Simulation summary

Compound	Symmetry	Functional	Enthalpy of formation [eV atom⁻¹]
Mg2NF	R-3m	LDA	-2.01